First-principles data

crystal & symmetry & case & functional & remark & highest-frequency Γ mode without LO–TO splitting [cm⁻¹] \\
\hline
ZrTaW2Ge2 & P4mm, tetragonal & constrained to the ZrTaV2Ge2 lattice & DFT (PBEsol) & without LO-TO splitting & 303 \\
LiTaRuSi & F-43m & - & DFT (PBEsol) & without LO-TO splitting & 473 \\
MgZn2Te3 & P3m1, trigonal & - & r2SCAN meta-GGA & without LO-TO splitting & 277 \\
BaCaAuAg & F-43m & - & HSE06 hybrid DFT & without LO-TO splitting & 137 \\
Ba2WO5 & Pnma, orthorhombic & under uniaxial strain of +3% in the [001] direction, other dimensions fixed & r2SCAN meta-GGA & without LO-TO splitting & 833 \\
Nb4Pt & Fmmm, orthorhombic & - & HSE06 hybrid DFT & without LO-TO splitting & 211 \\
GaBP2 & P3m1, trigonal & +1.5% (0001) biaxial strain & r2SCAN meta-GGA & without LO-TO splitting & 736 \\
B2 CoAl & - & under +1.5% shear between [001] and [110] & DFT (PBEsol) & without LO-TO splitting & 353 \\
HfPd2 & P6/mmm, hexagonal & - & HSE06 hybrid DFT & without LO-TO splitting & 218 \\
ordered Mg0.8Cd0.2O & C2/m, monoclinic & - & r2SCAN meta-GGA & without LO-TO splitting & 600 \\
K3AgZn2Se4 & Cm, monoclinic & - & r2SCAN meta-GGA & without LO-TO splitting & 241 \\
SrGe2S3 & P-3m1, trigonal & - & optB88-vdW & without LO-TO splitting & 267 \\
CsRbSn2O3 & R-3m, rhombohedral & -1.6% (10-10) biaxial strain & DFT-LDA & without LO-TO splitting & 683 \\
ordered Mg0.2Cd0.8Te & I-4m2, tetragonal & - & PET-OMat-S (machine-learned potential) & without LO-TO splitting & 257 \\
tetragonal BaPbO3 & - & -2% (100) biaxial strain & r2SCAN meta-GGA & without LO-TO splitting & 658 \\
tetragonal Fe2B & - & 8 GPa & r2SCAN meta-GGA & without LO-TO splitting & 604 \\